r2SCAN molecular dynamics gives the recoil ejection of MoBr from the surface of initially clean Mo(110) with 1.2 Br atoms added per nm² (9.467 eV outward recoil normal to the surface applied to all of MoBr including shared ligands, one trajectory, 10 Mo-Mo and 2 Br-Mo bonds to the surface, Mo 2.09 Å below the highest atom, A = 0.84 nm², T = 0 K) a force pulling the MoBr fragment back toward the surface at 16.59 fs of 3.03 eV/Å, a force pulling the MoBr fragment back toward the surface at 34.85 fs of 3.11 eV/Å, a force pulling the MoBr fragment back toward the surface at 54.97 fs of 2.82 eV/Å, a force pulling the MoBr fragment back toward the surface at 77.32 fs of 2.31 eV/Å, a force pulling the MoBr fragment back toward the surface at 101.84 fs of 2.22 eV/Å and a force pulling the MoBr fragment back toward the surface at 132.19 fs of 1.95 eV/Å.